First-principles data

monoclinic SrPb₂C₃O₉ (C2, No. 5) / DFT (PBEsol) (remark: doubtful: the cell and its end members may not have kept one structure) / formation energy referenced to the R32 phases of PbCO₃ and SrCO₃ -3.096 meV/atom